Computed values

Al at the coincidence interface of Cu(111) with Al-terminated wurtzite AlN(0001), 0.72 nm² of interface per solute atom, surface cell ratio 13:9, relative rotation 13.9°, residual AlN strain -2.2% / -2.2% by r²SCAN (remark: not checked against measurements; an idealized interface, with no sites tried inside the AlN) => solute binding energy at the most stable site relative to a substitutional site in bulk Cu, negative if bound 0.01 eV
W(100) without adsorbates, one impact of a neutral 8 eV He atom, normally incident, aimed 1.45 Å from one top-layer W atom and 1.70 Å from another, substrate temperature 0 K, depths relative to the highest substrate atom, negative above it by r2SCAN molecular dynamics (remark: one trajectory, not a mean) => rise in potential energy 24.2 fs into the simulation 6.27 eV, rise in potential energy 27.6 fs into the simulation 4.44 eV, rise in potential energy 36.5 fs into the simulation 1.83 eV, rise in potential energy 43.8 fs into the simulation 0.43 eV, rise in potential energy 47.3 fs into the simulation 0.35 eV, rise in potential energy 54.3 fs into the simulation 0.36 eV
otherwise clean Si(111)-2×2 with adatoms, reaction Br* + H* → HBr(g) (recombinative desorption) at an adatom and the nearest rest atom (Si-Br and Ge-H), 1.54 nm² cell by transition-state theory on HSE06-D3(BJ)//r2SCAN+rVV10 (remark: r2SCAN+rVV10 missed its lab check on barriers; the products lie above the transition state; the saddle may be that of another motion) => lg(k/s⁻¹) at 400 °C -0.9, lg(k/s⁻¹) at 600 °C 2.4, lg(k/s⁻¹) at 800 °C 4.4, lg(k/s⁻¹) at 1000 °C 5.8
N-doped tetragonal (P42/nmc) ZrO<sub>2</sub> with N on 3.12% of anion sites and charge-compensating O vacancies on 1.56% of O sites, lattice-matched to the (001) plane of the polar phase at -2% biaxial strain, in its own lowest-energy orientation, Zr<sub>32</sub>O<sub>61</sub>N<sub>2</sub> supercell by r2SCAN+rVV10 => Z*(Zr), mean 5.43 e, Z*(O), mean -2.74 e, Z*(N), mean -3.38 e
OH-terminated SiO<sub>2</sub>(101) (α-cristobalite, single silanols, 4.9 OH nm⁻²), etch step (*O)3SiF + CF2(g) → (*O)2SiF-CF2-*O (CF2 inserting into the Si-O back bond), 1.63 nm² supercell by r2SCAN+rVV10 => Si-C distance at the transition state (a bond that the reaction forms) 1.95 Å, O-C distance at the transition state (a bond that the reaction forms) 1.75 Å, scissile Si–O bond length in the transition structure 1.77 Å
Cl/C54-TiSi<sub>2</sub>(111) (Si-terminated, 18.4 preadsorbed Si/nm²), 1.36 nm² surface supercell by RPBE//rev-vdW-DF2 (remark: the same calculation in rev-vdW-DF2 missed its lab check on clean surfaces; the surface itself rearranges; the layer rearranges into a lower form than its reference; an adsorbed state may be short-lived; the layer is metastable) => adsorption energy, with more negative values meaning stronger binding -3.58 eV, adsorption energy penalty vs. the clean surface (positive = weaker binding) -0.71 eV
o-Hf<sub>0.5</sub>Zr<sub>0.5</sub>O<sub>2</sub>(100)/a-SiO<sub>2</sub> heterostructure, Hf atom (bonded to 6 O at 2.07 to 2.32 Å; 1.9 Å from the defect's centre; 1.4 Å into the orthorhombic Hf0.5Zr0.5O2 from the interface) at an O vacancy (charge 0; 0.4 Å into the orthorhombic Hf0.5Zr0.5O2 from the interface) in a stack by r2SCAN ΔSCF on HSE06 geometries (remark: atoms' shifts narrowly missed their lab check; one small model of the interface; the alloy is an ordered stand-in; the frozen core made Hf's shifts 21% too large in test molecules) => core-level Hf 4f binding-energy shift (relative to the mean line inside the orthorhombic Hf0.5Zr0.5O2 without the defect) -0.68 eV
sinoite (disilicon dinitride oxide), titanium atom occupying a silicon lattice site (TiSi), charge -1, spin 1/2, about C1 symmetry, nucleus: O with 1 Si at 1.59 Å and 1 Ti at 1.84 Å, 1.84 Å from the atom with the most spin by HSE => ¹⁷O Fermi contact term 5.55 MHz, anisotropic ¹⁷O hyperfine coupling constant b (A∥ = a + 2b) 1.34 MHz, ¹⁷O nuclear quadrupole coupling e²Qq/h -2.41 MHz, EFG asymmetry parameter η 0.18, spin-up minus spin-down electron count in the atom's Voronoi cell 0.011 electrons, net s-electron spin within the atom's projector augmented-wave sphere -0.001 electrons
gas-phase reaction Zr(NMe2)3(OtBu) → Zr(NMe2)3(OH) + Me2C=CH2 by transition-state theory on CCSD(T)//PBE0-D3(BJ) (remark: not checked against measurements) => log10 of the high-pressure-limit rate constant in s⁻¹ at 200 °C -15.9, log10 of the high-pressure-limit rate constant in s⁻¹ at 300 °C -10.7, log10 of the high-pressure-limit rate constant in s⁻¹ at 400 °C -7.0
4H-silicon carbide, silicon-vacancy pair (SiC–VC), 4H polytype, charge 0, C1 symmetry, local vibrational mode: the 2nd highest of 2, in a phonon gap by PBEsol at r2SCAN's lattice (remark: its lab check passed, but had no case like this) => harmonic vibrational frequency 633 1/cm
silicon-I, indium-vacancy complex (InSi–VSi), M<sub>tot</sub> = 0 μ_B at q = +1, M<sub>tot</sub> = 1 μ_B at q = 0 by HSE (remark: it has rearranged away from the named sites) => (1+/0) CTL above the VBM 0.36 eV, (1+/0) CTL below the CBM 0.78 eV
Mo (molybdenum) (Im-3m), freestanding (110) thin film (t = 1.78 nm), 8 atomic layers thick, top surface covered by an ordered hydrogen overlayer at 7.1 atoms nm⁻², T = 300 K, current ∥ [1-1-1] by PBEsol on rescaled r2SCAN geometries (remark: not checked against measurements) => ballistic Landauer conductance per unit width at μ − E<sub>F</sub> = -0.2 eV 26.1 G₀/nm, ballistic Landauer conductance per unit width at μ − E<sub>F</sub> = -0.1 eV 27.2 G₀/nm, ballistic Landauer conductance per unit width at μ − E<sub>F</sub> = +0.1 eV 28.5 G₀/nm, ballistic Landauer conductance per unit width at μ − E<sub>F</sub> = +0.2 eV 30.2 G₀/nm
a 5-layer stack of GaSe in AbbA BccB AbbA BccB AbbA stacking, sites lettered from the bottom, anions in capitals by optB86b-vdW (remark: not checked against measurements) => average electrostatic potential at the atoms of layer 2 relative to those of layer 1 (layers numbered from the bottom) -13.6 mV, average electrostatic potential at the atoms of layer 3 relative to those of layer 2 (layers numbered from the bottom) 26.2 mV, average electrostatic potential at the atoms of layer 4 relative to those of layer 3 (layers numbered from the bottom) -26.2 mV, average electrostatic potential at the atoms of layer 5 relative to those of layer 4 (layers numbered from the bottom) 13.6 mV
amorphous In-Ga-Zn-O (In:Ga:Zn = 1:3:2), O atom (of a hydroxyl; neighbours Ga at 1.90 Å (which has 4 O), Ga at 1.96 Å (4 O); H at 0.991 Å; 0.99 Å from the defect) at interstitial H (charge -1; as a hydroxyl; nearest metals Ga at 2.4 Å, Ga at 2.5 Å, Ga at 2.5 Å, Ga at 2.7 Å and In at 3.3 Å) by HSE06 on r2SCAN geometries (remark: such values missed their lab check; a learned potential made the glass; it may ionize in a larger cell; metals trap two of the electrons, and in HSE06 such forms are almost never as stable as charge +1) => nuclear quadrupole coupling constant C_Q of ¹⁷O 6.67 MHz, EFG asymmetry parameter η 0.40
gaseous Y(SMe)3, name: tris(methanethiolato)yttrium by ωB97X-D3(BJ) => zero-point energy E<sub>ZP</sub> 3.188 eV
adsorbed AlH(CH<sub>3</sub>)Cl on Al-terminated Al<sub>3</sub>Ti(110) by r2SCAN+rVV10//rev-vdW-DF2 (remark: the same calculation in rev-vdW-DF2 missed its lab check; some starts fell apart, so it may be short-lived) => adsorption energy, with more negative values meaning stronger binding -1.97 eV, E<sub>form</sub> using solid Al and CH<sub>4</sub>, HCl and H<sub>2</sub> gases as references -1.92 eV